crystal, symmetry, case, functional, remark, result
FrCs2NbO4, I-42m, -, vdW-DF-cx, -, energy of formation -2.2 eV/atom
Ti2Ni, I4/mmm, "(001) surface, 14.4 Å film", PBEsol+SOC, -, "density of states within about 0.2 eV of the Fermi level 1.139 states/eV per atom; largest spin moment on one atom 0.987 μB; largest orbital moment on one atom, in size 0.009 μB"
CsHg2GaSe4, -, "(001)-oriented film, about 9 Å thick (on the ordered crystal's own axes), with Zn for the outermost Hg", HISS, -, electron affinity 3.6 eV
BrCl, Cmcm, "neutral V_Br, 32-atom cell", r2SCAN+D3(BJ), "doubtful: the moment doesn't fit the electron count, so bands are partly filled on this k-mesh", net spin moment of the cell 0.844 μB; largest spin moment on one atom 0.089 μB
NiZn2O4, Imma, "Cu substituting for Zn (6-fold site), 1 in 8", hybrid DFT (HSE06), "doubtful: the run may have ended in a false, metastable or unconverged electronic or spin state", density of states within about 0.4 eV of the Fermi level 0.213 states/eV per atom
At, -, "Se_At in a sheet, 1 in 32", DFT (r2SCAN), "doubtful: the cells may differ in a second way, such as a distortion that only some of them made, so their differences needn't come from the stated change", lattice constant a 4.675 Å; lattice constant b 10.31 Å; mean distance from the doped site to its 4 nearest neighbours 3.271 Å; change in area per atom 3.197 %
Ni2Co8Pt, C2/m, -, DFT (r2SCAN), -, net moment 1.5 μB/atom
SrMg2SnSi, I4mm, -, DFT (r2SCAN), -, density of states within about 0.2 eV of the Fermi level 0.278 states/eV per atom